First-principles data

Zr2GeSiO8 (R3m), at 3 GPa by PBE => volume change -2.891 %